| formula | case | method | remark | result |
|---|---|---|---|---|
| non-crystalline In2O3 | In atom (bonded to 6 O; 2.81 Å from the defect) at an O vacancy holding two H (charge +2; as one H on metal and a hydroxyl; the missing O was bonded to 4 In; nearest metals In at 2.0 Å, In at 2.3 Å, In at 2.4 Å, In at 2.9 Å and In at 4.0 Å) | r2SCAN | such values missed their lab check, which had only other elements; a learned potential made the glass | quadrupole coupling C_Q of ¹¹⁵In -114 MHz; field-gradient asymmetry η 0.56 |
| amorphous indium-gallium oxide (2:1 In:Ga) | In atom (bonded to 5 O; 2.99 Å from the defect) at interstitial H (charge +1; as a hydroxyl; nearest metals Ga at 2.4 Å, Ga at 2.4 Å, Ga at 2.4 Å, In at 2.8 Å and In at 2.9 Å) | r2SCAN | such values missed their lab check, which had only other elements; a learned potential made the glass | quadrupole coupling C_Q of ¹¹⁵In 330 MHz; field-gradient asymmetry η 0.71 |
| amorphous indium-zinc oxide (2:1 In:Zn) | In atom (bonded to 5 O at 2.11 to 2.17 Å), pristine, quenched model 7 | r2SCAN | such values missed their lab check, which had only other elements; a learned potential made the glass | quadrupole coupling C_Q of ¹¹⁵In 181 MHz; field-gradient asymmetry η 0.49 |
| amorphous In-Zn oxide (In:Zn = 1:2) | In atom (bonded to 6 O at 2.10 to 2.34 Å), defect-free, quenched sample 5 | r2SCAN | such values missed their lab check, which had only other elements; a learned potential made the glass | quadrupole coupling C_Q of ¹¹⁵In 188 MHz; field-gradient asymmetry η 0.32 |
| amorphous 3:1:1 indium-gallium-zinc oxide | In atom (bonded to 4 O; to 5 O without the defect; 2.25 Å from the defect) at an O vacancy with one H 2.7 Å away (charge -1; as H on metal; the missing O was bonded to 4 In; the metals nearest to the vacant site are In at 1.9 Å, In at 2.3 Å, In at 2.6 Å, In at 2.7 Å and In at 2.8 Å) | HSE06 on r2SCAN geometries | such values missed their lab check, which had only other elements; a learned potential made the glass; it may ionize in a larger cell; metals trap two of the electrons, and in HSE06 such forms are almost never as stable as charge +1 | quadrupole coupling C_Q of ¹¹⁵In -377 MHz |
| amorphous indium-zinc oxide (5:1 In:Zn) | In atom (with a share of the trapped electrons; neighbours O at 2.13, 2.25, 2.26 and 2.40 Å; nearest metal In at 2.89 Å; 1.94 Å from the defect) at an O vacancy with one H 3.7 Å away (charge -1; as H on metal; the missing O was bonded to 3 In; the metals nearest to the vacant site are In at 1.9 Å, In at 2.0 Å, In at 2.4 Å, In at 2.7 Å and Zn at 4.0 Å) | HSE06 on r2SCAN geometries | such values missed their lab check, which had only other elements; a learned potential made the glass; the structure isn't a minimum in HSE06; it may ionize in a larger cell; metals trap two of the electrons, and in HSE06 such forms are almost never as stable as charge +1 | quadrupole coupling C_Q of ¹¹⁵In -239 MHz; field-gradient asymmetry η 0.78 |
| amorphous In-Ga-Zn oxide (In:Ga:Zn = 3:2:1) | In atom (bonded to 5 O; 3.11 Å from the defect) at interstitial H (charge -1; as a hydroxyl; nearest metals Ga at 2.5 Å, In at 2.6 Å, Zn at 2.6 Å, Zn at 3.0 Å and In at 3.1 Å) | LAK on r2SCAN geometries | such values missed their lab check, which had only other elements; a learned potential made the glass; it may ionize in a larger cell; metals trap two of the electrons, and in HSE06 such forms are almost never as stable as charge +1; includes a lasting rearrangement of the glass | quadrupole coupling C_Q of ¹¹⁵In -172 MHz |